Calculated properties

MoF3 (R-3c); r²SCAN (remark: not the ground state); energy of formation: -2.59 eV/atom
Mg$_{2}$AsN$_{3}$ (Cmc2$_{1}$); vdW-DF3-opt1; volume: 12.2 Å³/atom
TaLiSe$_{3}$ (R3c); GGA-PBEsol (remark: doubtful: the cells may differ in a second way, such as a distortion that only some of them made, so their differences needn't come from the stated change); calculated band gap: 0.56 eV
InCuNi (Amm2); SevenNet-l3i5 (machine-learned potential) (remark: without LO-TO splitting); top optical phonon: 276 cm-1
Al$_{3}$CuRh$_{2}$ (P4/mmm); optB88-vdW; density of states within about 0.2 eV of the Fermi level: 0.242 states/eV per atom
ZnFeLu$_{2}$O$_{6}$ (R$\bar{3}$); HSE (remark: doubtful); calculated band gap: 3.04 eV
PbCs$_{2}$BrCl$_{2}$I (Imm2); GGA-PBEsol; hole mass (harmonic mean over directions): 0.330 m_e; highest zone-centre vibration of the computed cell: 175.4 cm⁻¹
YScIn2N4 (C2/m), +1.2% biaxial strain in the (001) plane; DD-PBE0; calculated smallest direct gap: 2.768 eV